Calculated properties

[RPBE] hexagonal Pt2GaSn2 (0001) surface (#194): ΔE_C (RPBE) = 4.48 eV, CH3 adsorption energy (RPBE) = 0.77 eV, RPBE adsorption energy difference ΔE_C − ΔE_CH3 = 3.70 eV
[r2SCAN+rVV10] orthorhombic Zr12P13Se11 (#25): crystal density = 5.71 g/cm³, energy above the convex hull of competing phases = 40 meV atom⁻¹, energy of cohesion = 5.38 eV/atom, electronic density of states at the Fermi level N(EF) = 0.26 per eV per atom
[VASP (PBE, one k-point)] tellurium–gallium defect in 2-micron-thick silicon with a doping level of 1.2e15/cm³: first defect level above the valence band maximum = 0.836 eV, trap depth Ec − Et of the last level = 0.318 eV, log10 dark current = -19.6 A/cm²
[r2SCAN+rVV10] tetragonal TlAl4As3S2 (#115): magnetization M = 0.0 Bohr magnetons per atom